First-principles data

* Sn at the Σ5 (210)/[001] symmetric tilt GB in body-centred cubic W, substitutional at the most open W site, one solute per 0.90 nm²: r2SCAN (remark: this method missed its lab check) dopant or impurity segregation energy, bulk W substitutional site as zero (negative if trapped) -1.30 eV
* oxidation of the Si-H bond of SiH(SiH₃)₂-H by H₂O₂ in HF-containing aqueous solution, SiH(SiH₃)₂-H modelling Si, 3 extra explicit H2O, preassociated etchant at 1 mol/L, concerted oxidation: ωB97M-V/SMD//B3LYP-D4 (remark: this method missed its lab check) gas-phase electronic term ΔE‡_gas of the Gibbs energy of activation at 25 °C 95.8 kJ mol⁻¹, contribution of implicit solvation to the free energy of activation at 25 °C 2.9 kJ mol⁻¹, ΔZPE term of the free-energy barrier ΔG‡ at 25 °C -2.3 kJ mol⁻¹, thermal enthalpy contribution to the Gibbs free energy of activation at 25 °C 0.9 kJ mol⁻¹, contribution of the entropy of activation to ΔG‡ at 25 °C (−TΔS‡) 48.4 kJ mol⁻¹
* wurtzite AlN with Zn on 8.33% of the cation sites and Hf on 8.33% of the cation sites, (0001) film at -3% biaxial strain, one quasi-random Al40Zn4Hf4N48 cell, lowest unconstrained path found for polarization reversal in 48 formula units: HSE06 on r2SCAN+rVV10 geometries (remark: not checked against measurements) ΔE_sw (switching barrier) 91.6 meV per formula unit
* wurtzite AlN, substitutional gold on the aluminum site (Au_Al), charge +2, spin 1, about C3v symmetry, nucleus: N with 4 Al at 1.91 to 2.13 Å, 3.03 Å from the atom with the most spin: r2SCAN on HSE06 geometries e²Qq/h (¹⁴N) 2.40 MHz, Voronoi atomic spin population ρ 0.019 electrons
* wurtzite ZnO (space group P63mc), N on O's site next to interstitial Li, charge 0, Cs symmetry, local vibrational mode: the highest of 6, shared by the defect's Li and N: r2SCAN (remark: its lab check passed, but had no case like this) Δω_harm (¹⁴N → ¹⁵N at the defect N) -13.1 1/cm, harmonic isotope shift for ⁷Li → ⁶Li substitution at the defect Li site 18.8 1/cm
* O_i point defect near the interface of a-HfO₂ on a-InGa₃Zn₂O₈, 5.9 Å into the amorphous InGa3Zn2O8 from interface 1, bonded to 1 Ga + 1 O + 1 Zn at charge 0, bonded to 3 Ga at charge -2: HISS (remark: one site in one model; shallow levels aren't counted; includes a wider rearrangement of the stack; its depth differs with its charge) energetically favored charge state with the Fermi level at the top of the valence band of amorphous InGa₃Zn₂O₈ 0.00 e, stable charge state at the CBM of amorphous InGa₃Zn₂O₈ -2 e
* monoclinic HfO₂ (P21/c) alloyed with Mg and W at 3.12% and 3.12% of the metal sites, respectively, stress-free, Hf₃₀MgWO₆₄ SQS supercell, one configuration: r2SCAN+rVV10 monoclinic angle β 99.2 degrees, V/N_cation 34.08 Å3
* amorphous Ga2O3, Ga atom (bonded to 4 O at 1.77 to 1.87 Å), defect-free, quenched sample 8: LAK on r2SCAN geometries (remark: such values missed their lab check; a learned potential made the glass) nuclear quadrupole coupling constant C_Q of ⁷¹Ga 22.1 MHz
* amorphous oxide with a metal composition of In:Ga:Zn = 2:1:2, O atom (of a hydroxyl; neighbours Zn at 1.99 Å (which has 4 O), Ga at 2.05 Å (6 O), Zn at 2.08 Å (5 O); H at 0.969 Å; 0.97 Å from the defect) at interstitial H (charge +1; as a hydroxyl; nearest metals Zn at 2.3 Å, Ga at 2.5 Å, Zn at 2.5 Å, In at 2.7 Å and Ga at 2.9 Å): r2SCAN (remark: not checked against measurements; a learned potential made the glass; without the cell's charged background, about 0.2 eV higher per unit of positive charge; with the core hole its sign may differ) ΔE_B(O 1s, initial state) with respect to the pristine-film O average 0.46 eV, defect-induced initial-state shift in the O 1s binding energy of the same atom 0.81 eV
* the gas-phase reaction Al(Me-amd)3 + H2O → Al(OH)(Me-amd)2 + HMe-amd, Me-amd: N,N'-dimethylacetamidinato: transition-state theory on ωB97M-V//PBE0-D3(BJ) (remark: not checked against measurements; the saddle lies below the separated products; the reactants first form a complex; the barrier from the reactants' complex may be much higher) log10 of the rate per molecule in s⁻¹ at a co-reactant partial pressure of 100 Pa and 200 °C 3.1, log10 of the rate per molecule in s⁻¹ at a co-reactant partial pressure of 100 Pa and 300 °C 2.8, log10 of the rate per molecule in s⁻¹ at a co-reactant partial pressure of 100 Pa and 400 °C 2.6
* β-Si₃N₄(101̄0) with 4.5 NH₂/nm² and 4.5 NH/nm², band of the Si-N stretch of NH bonded to Hf and Si (one mode per cell) at the reacting site after the step N-H* + Hf(NMe2)4 → N-Hf(NMe2)3* + HNMe2, computational cell 1.3 nm² in area: r2SCAN+rVV10 (remark: the product may have lower forms) average length of the bonds undergoing the stretching vibration 1.696 angstrom, interatomic force constant along the bond axis, from the Cartesian Hessian 21.5 eV/Å², relative weight of the specified vibration in the band 74 %
* the reaction AlH3* → AlH2* + H* on Al/Ru-terminated RuAl(110): RPBE//rev-vdW-DF2 (remark: this method puts whole depositions too far uphill) energy change of the surface reaction, each species adsorbed on its own 0.07 eV
* 4H-SiC (space group P6₃mc), substitutional vanadium on the silicon site complexed with a silicon-on-carbon antisite defect, 4H polytype, charge 0, spin 1/2, on the quasi-cubic site of C and the quasi-cubic site of Si, about C1 symmetry, nucleus: Si with 3 C at 1.88 to 1.89 Å and 1 Si at 2.19 Å, 3.77 Å from the atom with the most spin: PBEsol on HSE06 geometries (remark: the isotropic part lacks core polarization) isotropic ²⁹Si hyperfine parameter A_iso -20.8 MHz, axial spin-dipolar term b of the ²⁹Si A-tensor (A∥ = a_iso + 2b) -1.71 MHz
* HfN (space group Fm3̄m), Ga solute, rich limits from the elemental reference phases or the onset of spontaneous vacancy formation, neglecting secondary compound phases: RPBE on r2SCAN geometries (remark: the same calculation in r2SCAN missed its lab check) activation energy for Hf-vacancy-mediated diffusion at equilibrium under Hf-rich conditions, referenced to the most stable site 3.79 eV, activation energy for N-vacancy-mediated diffusion at equilibrium under Hf-rich conditions, referenced to the most stable site 3.05 eV, activation energy for Hf-vacancy-mediated diffusion at equilibrium under N-rich conditions, referenced to the most stable site 2.85 eV, activation energy for N-vacancy-mediated diffusion at equilibrium under N-rich conditions, referenced to the most stable site 5.18 eV
* V_O near the orthorhombic HfO₂(100)/amorphous SiO₂ interface, 1.8 Å into orthorhombic HfO₂ from interface 1, site bonded to 3 Hf: TASK (remark: one site in one model; the same calculation in HSE06 missed its lab check) trap energy above the o-HfO₂ valence band maximum, 0/-2 transition 4.51 eV
* GaSb (space group F4̄3m), under (110)[001] shear, all other stress components relaxed: r2SCAN relative volume change at 21% shear strain 1.1 %, relative volume change at 24.5% shear strain 1.6 %, relative volume change at 28% shear strain 2.1 %, relative volume change at 29.5% shear strain 2.3 %, relative volume change at 31.5% shear strain 2.5 %